Calculated properties

Compound; System; Method; Remark; Result
H-covered Si(001)-2×1, with its top two layers of Ge; "reaction H* + H* → H2(g) (recombinative desorption; both atoms leave one Ge atom) with both atoms from the first of two neighbouring top atoms that aren't dimerised (GeH-H and GeH-H), periodic surface cell, 2.36 nm²"; transition-state theory on ωB97M-V//r²SCAN+rVV10 with a CCSD(T) cluster correction; r2SCAN+rVV10 missed its lab check on barriers; "log10 of k in 1/s for the activated step at a temperature of 400 °C 0.6; log10 of k in 1/s for the activated step at a temperature of 600 °C 3.6; log10 of k in 1/s for the activated step at a temperature of 800 °C 5.5; log10 of k in 1/s for the activated step at a temperature of 1000 °C 6.8"
otherwise bromine-terminated Si(001) 2x1 surface; reaction Si2H6(g) → Si2H5* + H* (dissociative adsorption) at the two atoms of one dimer (bare Si and bare Si), periodic surface cell, 2.36 nm²; transition-state theory on HSE06-D3(BJ)//r²SCAN+rVV10 with a CCSD(T) cluster correction; r2SCAN+rVV10 missed its lab check on barriers; "log k (base 10, s⁻¹) referenced to the adsorbed state, T = 800 °C 11.1; log k (base 10, s⁻¹) referenced to the adsorbed state, T = 1000 °C 11.3"